V7Al45 (C2/m): theory against experiment

Density
- calculated, r2SCAN meta-GGA: 3.17 g/cm³
- experiment: 3.099 g/cm³ (X-ray)